DFT results

monoclinic scandium tantalate (ScTaO4) (space group Pc), neutral V_{Ta}, 24-site supercell; DFT (LDA); net spin moment of the cell: 3 μB; largest spin moment on one atom: 0.884 μB
monoclinic GeSi2 (space group C2/m); HSE06@PBE; theoretical band gap: 1.12 eV
tetragonal BST50 (BaSrTi2O6) (space group P4mm), neutral V_{Ti} (5-fold site), 30-site supercell; DFT-PBE; mean outward shift of the defect site's first shell of neighbours: 0.161 Å; largest shift of a host atom: 0.244 Å
rhombohedral Co3PtSi4 (space group R3); DFT (LDA); volume: 11.3 Å³ per atom